Simulation summary

When the reaction O-H* + WF6 → O-WF5* + HF on methylated amorphous SiO2 (a model of SiOCH), with 2.8 Si-CH3 and 1.4 OH per nm² (1.45 nm² cell, gas at 10 Pa) is calculated with transition-state theory on rev-vdW-DF2//r2SCAN+rVV10 (remark: this method missed its lab check on sticking probabilities; one patch of a glass that a learned potential made; the slab may have a lower form), the log10 of the net rate per site in s⁻¹, ignoring competing reactions (150 °C) is -6.9, the log10 of the net rate per site in s⁻¹, ignoring competing reactions (250 °C) is -5.7, the log10 of the net rate per site in s⁻¹, ignoring competing reactions (350 °C) is -4.9 and the log10 of the net rate per site in s⁻¹, ignoring competing reactions (450 °C) is -4.2. When the reaction Hf(NMe2)4 → Hf(NMe2)3* + NMe2* (Hf(NMe2)4 = tetrakis(dimethylamido)hafnium) on bare W(110) (1.13 nm² cell, gas at 10 Pa) is calculated with transition-state theory on optB88-vdW//r2SCAN+rVV10 (remark: r2SCAN+rVV10 missed its lab check on sticking probabilities; a higher saddle may lie on the way; the product can fall back, so it assumes a further step that takes 1 s; with estimated vibrations), the log10 of the net rate per site in s⁻¹, ignoring competing reactions (150 °C) is 3.8, the log10 of the net rate per site in s⁻¹, ignoring competing reactions (250 °C) is 3.2, the log10 of the net rate per site in s⁻¹, ignoring competing reactions (350 °C) is 2.8 and the log10 of the net rate per site in s⁻¹, ignoring competing reactions (450 °C) is 2.5. When the reaction [C6H4N3]* + Hf(NMe2)4 → NMe2* + [C6H4N3]Hf(NMe2)3 (Hf(NMe2)4 = tetrakis(dimethylamido)hafnium) at a full inhibitor layer of benzotriazole (bound by benzotriazole + NH2* → C6H4N3* + NH3; 3.4 per nm²) on NH2/NH-terminated amorphous Si3N4 (4.3 NH2/nm², 4.3 NH/nm²) (1.16 nm² cell, gas at 10 Pa) is calculated with transition-state theory on HSE06-D3(BJ)//r2SCAN+rVV10 (remark: not checked against measurements; from a constrained structure, not a true saddle; its edge-sharing tetrahedra may be unusually reactive; one patch of a glass that a learned potential made; the final products' energy is unknown; the slab has a lower form; with estimated vibrations), the log10 of the net rate per site in s⁻¹, ignoring competing reactions (150 °C) is -40.6, the log10 of the net rate per site in s⁻¹, ignoring competing reactions (250 °C) is -34.1 and the log10 of the net rate per site in s⁻¹, ignoring competing reactions (350 °C) is -29.7. We ran transition-state theory on rev-vdW-DF2//r2SCAN+rVV10 on the reaction Ru(EtCp)2 → C14H17Ru* + H* (by C-H scission; Ru(EtCp)2 = bis(ethylcyclopentadienyl)ruthenium) at a full inhibitor layer of butanoic acid (bound by nPrCOOH → C4H7O2* + ½ H2; 6.3 per nm²), less one molecule per cell, on clean (0001) facet of Ru (1.57 nm² cell, gas at 10 Pa) (remark: not checked against measurements; an unconfirmed saddle; assumes that the H is carried off; the inhibitors move aside, over an unknown barrier; with estimated vibrations) and found that its log10 of the net rate per site in s⁻¹, ignoring competing reactions (150 °C) is -22.7, its log10 of the net rate per site in s⁻¹, ignoring competing reactions (250 °C) is -18.7 and its log10 of the net rate per site in s⁻¹, ignoring competing reactions (350 °C) is -15.9. When the reaction [C2H3O2]* + Hf(MeCp)2Me(OMe) → Me* + [C2H3O2]Hf(MeCp)2(OMe)* (Hf(MeCp)2Me(OMe) = methoxo(methyl)bis(methylcyclopentadienyl)hafnium) at a full inhibitor layer of acetic acid (bound by AcOH + OH* → C2H3O2* + H2O; 6.7 per nm²), less one molecule per cell, on a-HfO2 (6.7 OH/nm²) (1.19 nm² cell, gas at 10 Pa) is calculated with transition-state theory on HSE06-D3(BJ)//r2SCAN+rVV10 (remark: not checked against measurements; one patch of a glass that a learned potential made; the product can fall back, so it assumes a further step that takes 1 s; with estimated vibrations), the log10 of the net rate per site in s⁻¹, ignoring competing reactions (150 °C) is -24.1, the log10 of the net rate per site in s⁻¹, ignoring competing reactions (250 °C) is -22.8 and the log10 of the net rate per site in s⁻¹, ignoring competing reactions (350 °C) is -21.9.